Calculated properties

Compound; System; Theory; Remark; ⁶⁷Zn quadrupolar coupling constant C_Q [MHz]
amorphous InGaZnO4 (cooled at 270 K/ps); "Zn atom (bonded to 5 O; 2.62 Å from the defect) at interstitial H (charge +1; as a hydroxyl; nearest metals Ga at 2.3 Å, In at 2.5 Å, Ga at 2.5 Å, Zn at 2.6 Å and Ga at 2.7 Å)"; LAK on r2SCAN geometries; "such values missed their lab check; a learned potential made the glass"; 21.0